Simulation summary

DFT-HSE06 gives Al substituting for Ti in alpha-Ti [P63/mmc] (1 in 36) a DOS near E_F (about ±0.4 eV) of 0.665 states/eV per atom.